tetragonal SrCuTeF (P4/nmm, #129)
functional: AFQMC on cohesion (with the RPA's size correction)
atomisation energy per atom calculated with AFQMC: 4.217 eV atom⁻¹
correlation fraction of the cohesive energy (E_coh^corr/E_coh): 35 %

orthorhombic ordered CuTe0.75S0.25 (Pmn2_1, #31)
functional: r²SCAN+rVV10
mass density: 6.23 g/cm^3
formation energy ΔEcp relative to the most competing phases: 42 meV/atom
E_coh per atom: 3.47 eV atom⁻¹
density of states at the Fermi energy: 0.69 per eV per atom

Sr3MnTiO7 (Cmcm)
functional: hybrid DFT (HSE06)
calculated Eg^dir: 3.14 eV

tetragonal ordered Cd0.8Zn0.2S (I-4, #82)
functional: GW (G0W0@HSE06)
calculated energy gap: 2.79 eV

orthorhombic BaLu2S4 (Pnma, #62), (111) facet
functional: DFT (r2SCAN)
surface energy per unit area: 0.85 J/m^2

triclinic Li8Fe4O11 (P1, #1)
functional: derived from the RPA on the spins' coupling (on r²SCAN+U's orbitals)
RPA energy of the ferromagnetic state relative to the most stable antiparallel order: 36 meV per magnetic atom

orthorhombic FeTh2N3 (Immm, #71)
functional: DFT (r2SCAN)
volume: 14.7 Å³/atom

tetragonal Hf2P (I4/mcm, #140)
functional: DFT (r2SCAN)
magnetization M: 0.00 μ_B/atom

PbPr2Si2S8 (Cc)
functional: DFT (r2SCAN)
remark: 4f moments left out
magnetization M: 0.00 μ_B/atom

alpha-SnS (Pnma, #62)
functional: rev-vdW-DF2
formation enthalpy: -0.54 eV atom⁻¹
measured: formation enthalpy -100 kJ/mol, or -0.5182 eV/atom (298 K)

tetragonal ordered Mg0.5Cd0.5SnAs2 (I-4, #82)
functional: r²SCAN+rVV10
bulk modulus: 56 GPa

tetragonal Al2BiP (I-42d, #122), (211) facet
functional: r²SCAN+rVV10
surface energy per unit area: 0.87 J/m^2

rhombohedral La2MgMnO6 (R-3, #148), (10-14) facet
functional: DFT (r2SCAN)
surface energy per unit area: 1.31 J/m^2

orthorhombic TiO(SO4) (P2_12_12_1, #19), (101) facet
functional: DFT (r2SCAN)
surface energy per unit area: 0.67 J/m^2

monoclinic Ti3S4 (C2/m, #12)
functional: DFT (r2SCAN)
calculated energy gap: 0.00 eV

perovskite TbVO3 (Pnma, #62)
functional: r²SCAN+U
formation enthalpy: -3.30 eV atom⁻¹

CaGa6 (P4/mmm)
functional: DFT (r2SCAN)
mass density: 5.47 g/cm^3
formation energy ΔEcp relative to the most competing phases: 14 meV/atom
E_coh per atom: 3.02 eV atom⁻¹
density of states at the Fermi energy: 0.24 per eV per atom

orthorhombic MgTi4N5 (Immm, #71)
functional: DFT (r2SCAN)
formation enthalpy: -1.80 eV atom⁻¹

tetragonal ordered CdTe0.2Se0.8 (I-4, #82), (130) facet
functional: r²SCAN+rVV10
surface energy per unit area: 0.56 J/m^2

L12 ZrIr3 (Pm-3m, #221), (111) facet
functional: DFT (r2SCAN)
surface energy per unit area: 2.59 J/m^2

trigonal BaBi2O6 (P-31m, #162)
functional: AFQMC on cohesion (with the RPA's size correction)
atomisation energy per atom calculated with AFQMC: 4.07 eV atom⁻¹
correlation fraction of the cohesive energy (E_coh^corr/E_coh): 61.3 %

orthorhombic Rb2PtAs2 (Cmcm, #63)
functional: DFT (r2SCAN)
modulus of rigidity: 10 GPa
Young's modulus (Y): 27 GPa

cubic NiSn2 (Fm-3m, #225)
functional: DFT (r2SCAN)
formation enthalpy: -0.13 eV atom⁻¹

rhombohedral ordered Hg0.5Cd0.5Te0.5S0.5 (R3m, #160)
functional: r²SCAN+rVV10
mass density: 6.60 g/cm^3
formation energy ΔEcp relative to the most competing phases: 85 meV/atom
E_coh per atom: 2.30 eV atom⁻¹

Th2NiP2 (P63/mmc)
functional: DFT (r2SCAN)
bulk modulus: 136 GPa

MgPd2Sn2 (P-3m1), compare: elements
functional: DFT (LDA)
volume in the local-density approximation: 18.85 Å³/atom
E_f (LDA): -0.592 eV atom⁻¹

orthorhombic DyGaO3 (Pnma, #62)
functional: DD-r²SCANH
remark: 4f levels left out
calculated energy gap: 6.94 eV

cubic LaCu3Ni4O12 (Im-3, #204)
functional: r²SCAN+DMFT at 600 K
share of the density of states projected onto magnetic ions at the poorer gap edge in dynamical mean-field theory (0 if there is no gap or a wide band sets it): 0.00 %

orthorhombic BaMn2O3 (Immm, #71)
functional: DFT (r2SCAN)
mass density: 5.79 g/cm^3
formation energy ΔEcp relative to the most competing phases: 15 meV/atom

tetragonal K2HgGeTe4 (I-42m, #121)
functional: hybrid DFT (HSE06)
calculated Eg^dir: 1.07 eV

orthorhombic Sr4Zn3Si (Pmm2, #25)
functional: DFT (r2SCAN)
magnetization M: 0.00 μ_B/atom

cubic MgHfCu4 (F-43m, #216)
functional: DFT (r2SCAN)
volume: 14.0 Å³/atom